With r2SCAN meta-GGA, we obtain for Mg3Ni7As4 (space group C2/m) an E_form of -0.4 eV/atom.

Calculations on CrS (space group P63/mmc) with r2SCAN meta-GGA yield a G-modulus of 26 GPa and a Young's modulus of 71 GPa.

With HSE06 with spin-orbit coupling, we obtain for In2GeSe (space group P-4m2, #115) a calculated E_gap of 0.2 eV.

Calculations on 2H-CuYO2 (space group P6_3/mmc, #194) with r2SCAN+U+rVV10 yield a calculated lowest direct bandgap of 3.49 eV.

With the RPA on formation and cohesion (on r2SCAN's orbitals), we obtain for arsenic pentasulfide (space group P-1, #2) (remark: from grey As) a formation energy from exact exchange plus RPA correlation (EXX+RPA) of -0.02 eV/atom. In the lab, As2S5 (amorphous) shows a formation enthalpy of -146 kJ/mol (298.15 K).

With r2SCAN meta-GGA, we obtain for the (100) surface of MgO (space group Pm-3m) (remark: perhaps lowered by a distortion) a specific surface energy of 4.1 J m-2. Experimentally, MgO (phase not stated) has a surface energy of 1.2 J/m² ((100) face, 77 K).

With HSE06 hybrid DFT, we obtain for MgTe2O5 (space group Pbcn, #60) a calculated lowest direct bandgap of 3.34 eV.

Calculations on the (130) InCs4I5 surface (space group P4, #75) with r2SCAN+rVV10 yield an ionization potential (IP) of 5.1 eV.

With r2SCAN+U, we obtain for MoLaO3 (space group Pnma, #62) a magnetization M of 0.0 μB/atom.

Calculations on TiCeGe (space group P4/nmm, #129) with r2SCAN meta-GGA yield an atomic volume of 23 Å^3/atom.

Calculations on AlFe4Mg (space group F-43m, #216) (double counting: fixed, bands: pbesol, kelvin: 600) with PBEsol+DMFT at 600 K with a fixed double counting yield a relative DMFT spectral weight of the magnetic ions at the poorer gap edge (taken as 0 for no gap or a gap set by a wide band) of 0.00 % and a DMFT average long-lived local moment per Fe atom of 1.48 Bohr magnetons.

With diffusion Monte Carlo on cohesion (with LDA's fixed nodes, against r2SCAN), we obtain for MgBaO2 (space group P3_121, #152) a change in cohesive energy on going from DFT to diffusion QMC of -0.15 eV/atom.